1. MgMn6Sn6 in P6/mmm: r2SCAN mass per unit volume 7.14 g/cm3, formation energy ΔE_cp relative to the most competing phases 25 meV per atom, cohesion energy 3.18 eV/atom, DOS at the Fermi level 0.41 per eV per atom
2. Nb₆C₅ in Pmmm, no. 47: r2SCAN mass per unit volume 7.71 g/cm3, formation energy ΔE_cp relative to the most competing phases 63 meV per atom, cohesion energy 7.61 eV/atom, DOS at the Fermi level 0.29 per eV per atom